Calculated properties

crystal & system & method & remark & result \\
\hline
HF$_2$⁻-mediated Si–Ge bond scission in the SiGe model cluster SiF$_3$-Ge(SiH$_3$)$_3$ in water & associative pathway, 3 additional explicit waters, etchant concentration 1 mol/L & r2SCAN-D4/SMD//B3LYP-D4 & this method missed its lab check; the change with temperature is unreliable; the vibrations don't confirm a saddle; ωB97M-V's barriers for Ge and SiGe are far above those from measured etch rates & base-10 logarithm of the per-bond Eyring rate in s⁻¹ at 80 °C and an etchant concentration of 1 mol L⁻¹ 8.4 \\
Ge–Si bond cleavage in Ge(OH)$_3$-SiH$_3$ (a cluster model of SiGe) by aqueous F⁻ in the presence of NH$_4$⁺ & microsolvated by 3 additional H2O, c(preassociated etchant) = 1 mol/L, associative path & LC-ωPBE-D3(BJ)/SMD//B3LYP-D4 & this method missed its lab check; the change with temperature is unreliable; ωB97M-V's barriers for Ge and SiGe are far above those from measured etch rates & lg(k/s⁻¹) per bond from Eyring theory at 80 °C and c(preassociated etchant) = 1 mol/L -13.0 \\
HF$_2$⁻-mediated Ge–O bond scission in the GeO$_2$ model cluster Ge(OH)$_3$-OGe(OH)$_3$ in water & associative pathway, 2 additional explicit waters, etchant concentration 1 mol/L & r2SCAN-D4/SMD//B3LYP-D4 & this method missed its lab check; the change with temperature is unreliable & base-10 logarithm of the per-bond Eyring rate in s⁻¹ at 80 °C and an etchant concentration of 1 mol L⁻¹ 11.1 \\
the aqueous cleavage of the Ga-O bond of Ga(OH)2(H2O)-OGa(OH)2(H2O) (a cluster model of Ga2O3) by acetic acid & 3 further explicit waters, etchant at 1 mol/L, a path on which the metal first binds the new group & PBE0-D3(BJ)/SMD//B3LYP-D4 & this method missed its lab check; the metal has fewer neighbors than in many solids, so may react far more easily than its film; the metal may hold too few waters; ωB97M-V's barriers on metals are below measured ones; forms with a further bridge, which can be much lower, were left out & base-10 logarithm of the per-bond Eyring rate in s⁻¹ at 25 °C and an etchant concentration of 1 mol L⁻¹ 6.2 \\
the aqueous cleavage of the Si-Ge bond of Si(GeH3)3-GeH3 (a cluster model of SiGe) by water (helped by H3PO4) & 3 further explicit waters, etchant at 1 mol/L, direct path with no adduct & ωB97M-V/C-PCM//B3LYP-D4 & this method missed its lab check; the change with temperature is unreliable; rough, as its top isn't a saddle; ωB97M-V's barriers for Ge and SiGe are far above those from measured etch rates & base-10 logarithm of the per-bond Eyring rate in s⁻¹ at 80 °C and an etchant concentration of 1 mol L⁻¹ -10.9; base-10 logarithm of the per-bond Eyring rate in s⁻¹ at 160 °C and an etchant concentration of 1 mol L⁻¹ -8.4 \\
oxidation of Si(OSiH$_3$)(SiH$_3$)$_2$-H at its Si-H bond by H$_2$SO$_5$ in aqueous solution (Si native oxide cluster model) & extra explicit H2O: 3, etchant: 1 M and preassociated, oxidation: single-step & r2SCAN-D4/SMD//B3LYP-D4 & this method missed its lab check; the change with temperature is unreliable; another saddle is lower in this method & lg(k/s⁻¹) per bond from Eyring theory at 80 °C and c(preassociated etchant) = 1 mol/L -3.4; lg(k/s⁻¹) per bond from Eyring theory at 130 °C and c(preassociated etchant) = 1 mol/L -2.5 \\
the aqueous cleavage of the Al-Sb bond of AlCl2(H2O)-SbH2 (a cluster model of AlSb) by HF & 3 further explicit waters, etchant at 1 mol/L, a path on which the metal first binds the new group & LC-ωPBE-D3(BJ)/SMD//B3LYP-D4 & this method missed its lab check; the change with temperature is unreliable; the metal has fewer neighbors than in many solids, so may react far more easily than its film; the metal may hold too few waters; ωB97M-V's barriers on metals are below measured ones & base-10 logarithm of the per-bond Eyring rate in s⁻¹ at 80 °C and an etchant concentration of 1 mol L⁻¹ 6.7 \\
F⁻-induced Sc–O bond scission in the Sc$_2$O$_3$ model cluster ScCl$_2$(H$_2$O)-OSc(OH)$_2$(H$_2$O) in water & extra explicit waters: 3, etchant: 1 M, path: new group binds to the metal first & LC-ωPBE-D3(BJ)/SMD//B3LYP-D4 & this method missed its lab check; the change with temperature is unreliable; another path, with a much lower barrier, may be taken instead; the metal has fewer neighbors than in many solids, so may react far more easily than its film; the metal may hold too few waters; ωB97M-V's barriers on metals are below measured ones; forms with a further bridge, which can be much lower, were left out & base-10 logarithm of the per-bond Eyring rate in s⁻¹ at 80 °C and an etchant concentration of 1 mol L⁻¹ 5.6 \\
the aqueous cleavage of the Si-N bond of Si(OH)3-NHSiH3 (a cluster model of silicon nitride) by HF & 2 further explicit waters, etchant at 1 mol/L, associative path & PBE0-D3(BJ)/SMD//B3LYP-D4 & this method missed its lab check; the change with temperature is unreliable; ωB97M-V's Si-N barriers are far below those from measured etch rates & base-10 logarithm of the per-bond Eyring rate in s⁻¹ at 80 °C and an etchant concentration of 1 mol L⁻¹ 2.9 \\
the aqueous cleavage of the Si-O bond of Si(OH)2F-OSi(OH)3 (a cluster model of SiO2) by water & 2 further explicit waters, in pure water, associative path & DLPNO-CCSD(T)/CBS//B3LYP-D4 plus ωB97M-V/SMD solvation & this method missed its lab check; the change with temperature is unreliable & log10 of the Eyring rate constant per bond (s⁻¹) in pure water at 80 °C 0.7; log10 of the Eyring rate constant per bond (s⁻¹) in pure water at 160 °C 0.9 \\
hydrolysis of the Si–N bond in the SiCN cluster model SiF$_3$-N(CH$_3$)$_2$ by H2O in aqueous solution & 3 additional explicit water molecules, pure water, associative mechanism & LC-ωPBE-D3(BJ)/SMD//B3LYP-D4 & this method missed its lab check; the change with temperature is unreliable; ωB97M-V's Si-N barriers are far below those from measured etch rates & log10 of the Eyring rate constant per bond (s⁻¹) in pure water at 80 °C 5.0; log10 of the Eyring rate constant per bond (s⁻¹) in pure water at 160 °C 5.1 \\
aqueous-phase H$_3$PO$_4$ attack that cleaves the Hf–O bond of the Hf-silicate model cluster Hf(OSiH$_3$)$_2$(OH)-OSiH$_3$ & extra explicit waters: 3, etchant: 1 M, path: new group binds to the metal first & LC-ωPBE-D3(BJ)/SMD//B3LYP-D4 & this method missed its lab check; the change with temperature is unreliable; the metal has fewer neighbors than in many solids, so may react far more easily than its film; the metal may hold too few waters; ωB97M-V's barriers on metals are below measured ones; forms with a further bridge, which can be much lower, were left out & base-10 logarithm of the per-bond Eyring rate in s⁻¹ at 80 °C and an etchant concentration of 1 mol L⁻¹ 4.0; base-10 logarithm of the per-bond Eyring rate in s⁻¹ at 160 °C and an etchant concentration of 1 mol L⁻¹ 5.6 \\